At the DD-RSH-CAM level, Se substituting for O in Cu2CdO4 (I41/a) (12.5% Se) shows a theoretical largest Eg near the Fermi energy of 1.642 eV and a theoretical HOMO-LUMO gap of 1.642 eV.